Simulation summary

When the (10-11) facet of rhombohedral PtAg (R-3m) (film thickness 9.6 Å) is calculated with MS-PBEl, the work function is 4.66 eV.
When the (110) facet of tetragonal Cu4Zn4Al (I4/mmm) (film thickness 11.0 Å) is calculated with LDA, the work function is 4.72 eV.
We ran r2SCAN+SOC on the (100) facet of monoclinic La4Pd2Ag5 (P2/m) (film thickness 14.8 Å) and found that its work function is 3.51 eV.
We ran HSE06 on Au substituting for Pt (11-fold site) in LaPt6Ge3Si (P-6m2) (1 in 18) and found that its ΔE_sub is 1.50 eV.
When triclinic Zr5V2C2N5 (P1) is calculated with PBEsol+DMFT, the largest paramagnetic-state d-shell local moment at long times is 0.774 μ_B and the largest unscreened (instantaneous) d-shell local moment is 1.925 μ_B.
When Vac_{Mo}^{0} (site 1 of 3) in trigonal Mo3VS5Se3 (P3m1) (36-atom supercell, elemental reference states) is calculated with rVV10, the formation energy is 5.04 eV.
We ran PBEsol on trigonal Nb6SnS8 (P-3) and found that its unit-cell parameter a is 9.469 Å and its unit cell dimension c is 3.356 Å.
When Cd_{Mg} (site 7 of 7) in orthorhombic Mg14ZrAl (Amm2) (doped with 7.14% cadmium) is calculated with PBEsol, the electronic density of states near the Fermi level (within about 0.4 eV) is 0.468 states/eV per atom.
When Y_{Zn}^{0} in trigonal YRhZn (P31m) (27-atom supercell, elemental reference states) is calculated with PBEsol, the formation energy is 0.41 eV.
When Zn_{Al} in tetragonal TaIrAl2 (P4/mmm) (1/16 substitution) is calculated with r2SCAN-L, the electronic density of states near the Fermi level (within about 0.4 eV) is 0.252 states/eV per atom.
We ran HSE06 on Mg4Hf4SbAs3 (Amm2) and found that its volume is 20.9 Å^3/atom.
When orthorhombic MgSiN2 (Pna21) is calculated with AM05, the calculated widest gap in the density of states around EF is 4.128 eV and the calculated energy separation between the highest filled and lowest empty states is 4.128 eV. Measurements on it find a band gap of 5.6 eV (X-ray emission and absorption).
We ran HSEsol on the (110) facet of orthorhombic La3IrAu (Cmcm) (film thickness 11.9 Å) and found that its calculated E_gap is 0.00 eV.
When orthorhombic LaCuNiGe2 (Cmme) is calculated with r²SCAN, the unit-cell parameter a is 5.964 Å, the lattice parameter b is 5.977 Å and the unit cell dimension c is 9.831 Å.
We ran mBEEF on the (100) surface of SrPd2P4 (I4/mmm) (13.8 Å film) (remark: doubtful: it includes the strain energy of another functional's geometry) and found that its surface energy is 0.41 J/m^2.
When triclinic ZnHg7Se2Te4S2 (P1) is calculated with r²SCAN (remark: doubtful: it includes the strain energy of another functional's geometry), the ΔEf is -0.24 eV atom⁻¹.